First-principles data

Mo(110) with one Mo atom 4.4 Å below the surface replaced by P
functional: r2SCAN+rVV10 on rescaled rev-vdW-DF2 geometries
remark: the same calculation in rev-vdW-DF2 missed its lab check on pure metals
reaction energy of P-for-Mo substitution by PH3 gas, with 3/2 H2(g) and solid Mo as by-products: -0.01 eV

gaseous c-C4F6, name: hexafluorocyclobutene
functional: ωB97X-D3(BJ)
smallest carbon-fluorine bond distance: 1.309 Å
longest C–F bond distance: 1.346 Å
r_min(C–C bond): 1.334 Å
maximum C-C bond length: 1.571 Å

Si(110) surface with each topmost Si atom bonded to one H atom, etch step (*Si)(*SiH)2SiH + H2(g) → (*Si)(*SiH)SiH2 + *SiH2 (H2 breaking the Si-Si chain bond), 1.25 nm² cell
functional: HSE06-D3(BJ)//r2SCAN+rVV10 with a CCSD(T) cluster correction
remark: not checked against measurements
reactant adsorption energy (negative if bound): -0.04 eV
product energy minus the sum of the isolated reactant energies: 0.75 eV

polar Pca2₁ phase of HfO2 with 6.25 cat.% Ti, (111) film at -3% biaxial strain, one quasi-random Hf30Ti2O64 cell
functional: r2SCAN+rVV10
unit-cell volume per cation site: 31.64 Å^3
mean anion polar displacement (fluorite reference): 0.308 Å
average in-plane normal stress, (σ1 + σ2)/2, tension positive: -14.2 GPa

Ni(cyclo[CCHCHCHCH])Cp adsorbed on Ni(111)
functional: rev-vdW-DF2
remark: this method missed its lab check
formation energy referenced to solid Ni and gas-phase CH4 and H2: 9.84 eV

tetragonal (P42/nmc) Hf0.5Zr0.5O2 with Y on 6.25% of the cation sites, Sc on 6.25% of the cation sites and compensating vacancies on 3.12% of the O sites, stress-free, one quasi-random Hf14Zr14Y2Sc2O62 cell
functional: r2SCAN+rVV10
remark: the tetragonal cell is distorted, and is tetragonal only on average
average QTAIM atomic charge of Y: 2.26 e
average QTAIM atomic charge of Hf: 2.73 e
average QTAIM atomic charge of Zr: 2.69 e
average QTAIM atomic charge of Sc: 2.13 e
average QTAIM atomic charge of O: -1.37 e

amorphous oxide of In and Ga in the atomic ratio 3:1, O atom (bonded to 2 In and 1 Ga; 3.10 Å from the defect) at interstitial H (charge +1; as a hydroxyl; nearest metals Ga at 2.5 Å, In at 2.7 Å, Ga at 2.9 Å, Ga at 3.2 Å and In at 3.2 Å)
functional: HSE06 on r2SCAN geometries
remark: such values missed their lab check; a learned potential made the glass
electric quadrupole coupling constant C_Q of the O-17 nucleus: 5.57 MHz

B out-diffusion at Si-terminated CoSi2(111), 2.0 B atoms/nm², from its most stable site 2.58 to 5.16 Å deep to that up to 2.58 Å deep
functional: RPBE + harmonic transition-state theory on rescaled rev-vdW-DF2 geometries and vibrations
remark: not checked against measurements; the thin clean slab is slightly more stable with its upper planes slid
log₁₀(k/s⁻¹) at 200 °C: 8.4
log₁₀(k/s⁻¹) at 300 °C: 9.3
log₁₀(k/s⁻¹) at 400 °C: 9.9

single Cu adatom on Ru(0001) with 0.25 ML Ag substituted into the top layer
functional: RPBE
remark: the same calculation in r2SCAN+rVV10 missed its lab check on metal adatoms; the added element's arrangement is assumed
energy change on adsorbing an isolated atom on the surface (negative if bound): -2.802 eV

reaction Ta((CH3)3CN)(N(CH3)2)3(NH3)* → Ta((CH3)3CN)(N(CH3)2)3(NH2)* + H* on N-terminated ε-TaN(10-11)
functional: harmonic transition-state theory on optB88-vdW//rev-vdW-DF2
remark: the same calculation in rev-vdW-DF2 missed its lab check on barriers; further bonds break past the saddle
log10 of the forward rate coefficient in s⁻¹ at 200 °C: 10.6
log10 of the forward rate coefficient in s⁻¹ at 300 °C: 11.1
log10 of the forward rate coefficient in s⁻¹ at 400 °C: 11.4
log10 of the backward rate constant in site⁻¹ s⁻¹ at 300 °C and unit coverages: -4.8

CoAl (Pm-3m), randomly placed Co atoms on Al sites, 11.8 per 100 lattice sites, or 24% of the Al sites, begun with parallel moments, atoms at rest, averaged over directions
functional: PBEsol + Kubo-Greenwood
remark: not checked against measurements; functionals differ widely on it
spin-up residual resistivity (spin parallel to the initial moments): 90 uOhm cm
ρ0↓ (↓ = spin antiparallel to the starting moments): 820 uOhm cm

Ar + Re system (two neutral atoms in free space), lowest electronic state found, classical scattering by the repulsive part of the potential, by centre-of-mass energy
functional: scalar-relativistic Hartree-Fock
remark: not checked against measurements
diffusion cross-section Q⁽¹⁾ at E = 100 eV: 4.41 Å²
diffusion cross-section Q⁽¹⁾ at E = 300 eV: 2.67 Å²
diffusion cross-section Q⁽¹⁾ at E = 1000 eV: 1.43 Å²
diffusion cross-section Q⁽¹⁾ at E = 3000 eV: 0.734 Å²